Ti_Mo (site 1 of 2) in delta-MoN (P63mc, #186) (1 out of 16) was studied in PET-OMAD-S (machine-learned potential), where its substitutional energy equals -2.36 eV. A neutral Cl vacancy (5-fold site) in Suzuki-type Li6MgCl8 (Fm-3m) (30-atom cell) was studied in PBEsol, where its total magnetization of the cell equals 1 μB and its maximum spin magnetic moment on a single atom equals 0.058 μB. Within AM05, Au_Ag in Na3AgIn2 (Fd-3m, #227) (1 out of 4) (remark: doubtful: it includes the strain energy of another functional's geometry) is found to have a substitutional energy of -0.54 eV. gamma-Ni (111) (5.9-Å-thick slab) was studied in PBEsol, where its net spin moment equals 0.72 μ_B/atom. Within PBE, InAlGa2P4 (Cm, #8) is found to have an electron band mass of 0.22 m_e. Within r2SCAN+rVV10, WHfMoReSe8 (Pmm2, #25) (remark: doubtful: it includes the strain energy of another functional's geometry) is found to have a formation energy of -0.66 eV/atom. Within PBE+D3(BJ), MgSn2O3 (Cmme, #67) is found to have a formation energy of -1.62 eV/atom. Bi_Mg in MgSc2Se4 (I41/amd, #141) (1 out of 4) was studied in PBEsol, where its substitutional energy equals 3.09 eV. Within r2SCAN, Cs2Se (001) (Pnma, #62) (16.0-Å-thick slab) is found to have an E_surf of 0.19 J/m2. Ba4Si7Ge (C2, #5) was studied in PET-OMat-S (machine-learned potential), where its VRH shear modulus G equals 27.76 GPa, its Young's modulus (Voigt–Reuss–Hill average) equals 69.32 GPa, its highest phonon frequency at q = 0 for the cell used in the calculation equals 384.3 cm^-1 and its mixing energy relative to BaGe2 and BaSi2 in the I41/amd structure equals 4.365 meV per atom. Li2AgNbS4 (P-42m, #111) was studied in PBEsol, where its electron band mass equals 1.10 m_e. Ta3Nb3P4N2 (C2, #5) was studied in PET-OMAD-S (machine-learned potential), where its VRH shear modulus G equals 111.1 GPa, its Young's modulus (Voigt–Reuss–Hill average) equals 285.5 GPa, its highest phonon frequency at q = 0 for the cell used in the calculation equals 477.2 cm^-1, its mixing energy relative to TaNbP2 and TaNbN2 in the C2 structure equals 242.2 meV per atom, its Poisson's ratio (Hill) equals 0.285 and its v_L (polycrystal) equals 6.193 km s⁻¹. Vanadium substituting for zirconium in HfZr2TiO8 (C222, #21) (x_V = 25%) was studied in HSE06 (remark: doubtful), where its calculated largest gap near E_F equals 3.146 eV. H3AlS3 (P212121) was studied in rSCAN, where its calculated largest gap near E_F equals 3.175 eV and its calculated occupied-unoccupied gap equals 3.175 eV. Pd_Ag in AgAl (P-6m2, #187) (x_Pd = 12.5%) was studied in LDA, where its density of states within about 0.4 eV of the Fermi energy equals 0.239 states/eV per atom. Si substituting for N in AlIn3NSb3 (R3m) (under +1.2% of biaxial strain in the (0001) plane (on the ordered crystal's own axes), 1 in 4) was studied in PBEsol, where its cell length a equals 8.587 Å, its unit-cell parameter c equals 10.50 Å, its avg. dopant–NN distance equals 2.505 Å and its relative change in volume per atom equals 1.816 %.